Rb2KTlI4 (#10), +2.4% uniaxial strain along [100]
functional: DFT-r2SCAN
calculated energy gap: 3.93 eV

La4Ga2Sn3Ge3 (#5)
functional: DFT-PBEsol
calculated energy gap: 0.00 eV

CdTl4P4S (#160)
functional: DFT-r2SCAN
calculated energy gap: 0.00 eV

Li2TiF6 (P-31m)
functional: r2SCAN+rVV10
calculated energy gap: 5.23 eV

La2GaNiO6 (#148)
functional: DFT-PBEsol
calculated energy gap: 0.00 eV

NiCu2In (#123), on the lattice of NiCu2Al
functional: DFT-r2SCAN
calculated energy gap: 0.00 eV

BiSbGeO5 (#8)
functional: DFT-r2SCAN
calculated energy gap: 2.85 eV

Hf2OS (P63/mmc), on the lattice of Hf2CS
functional: WC
calculated energy gap: 0.00 eV

Sn2PtS3Se3 (#8), +2% biaxial strain in the (001) plane, other dimensions held
functional: DD-r2SCANH
calculated energy gap: 1.68 eV

BaPdAlSi2 (#107)
functional: DFT (LDA)
calculated energy gap: 0.00 eV

rock-salt potassium chloride
functional: PBE0
calculated energy gap: 7.34 eV
measured: band gap = 8.4 eV (direct)

Ni3InSi2 (#191)
functional: DFT-r2SCAN
calculated energy gap: 0.00 eV

BaSbAs (#156)
functional: WC
calculated energy gap: 0.00 eV

Ba2Cu (#139), on the lattice of Ba2Ag
functional: DFT-HSE06
calculated energy gap: 0.00 eV

MnRuSn4 (#97)
functional: DFT-HSE06
calculated energy gap: 0.00 eV

PbHgSSe (#186), at 1 GPa
functional: RS-DDH
calculated energy gap: 1.05 eV